## corundum-type Mg4Ta2O9 (P-3c1)
r²SCAN results
in-plane (ab) electron effective mass: 1.8 m0
conduction-band effective mass along c: 1.1 m0

## Rb3VCl7 (#127)
r2SCAN+U+rVV10 results
in-plane (ab) electron effective mass: 3.0 m0
conduction-band effective mass along c: 1.1 m0

## AgNiGaF6 (#163)
r2SCAN+U results
in-plane (ab) electron effective mass: 0.52 m0
conduction-band effective mass along c: 0.53 m0

## ZnAu2(CN)8·8H2O (#2)
r2SCAN+rVV10 results
effective mass of electrons at an angle of 9° to the crystallographic b axis: 1.4 m0
mn* at 18° to the bc-plane normal: 4.2 m0

## Mn3FeCr8O16 (#8)
r2SCAN+U results
electron mass parallel to the b-axis: 1.1 m0
electron effective mass along [101]: 1.1 m0
electron effective mass along [10−1]: 1.2 m0

## Cu15Nb2V3S20 (#111)
r²SCAN results
in-plane (ab) electron effective mass: 2.1 m0

## K2H7P3O9 (#2)
r²SCAN results
effective mass mn* for electrons 16° away from the c axis: 2.2 m0
me* at 18° from the (010) plane normal: 4.2 m0
mn* at 12° to the bc-plane normal: 7.5 m0

## C12H8Br2N4Ni (P-1)
r2SCAN+rVV10 results
me* (2° from [100]): 1.5 m0
electron m* at 15° relative to [01−1]: 7.9 m0
electron m* at 16° relative to [1−1−1]: 24 m0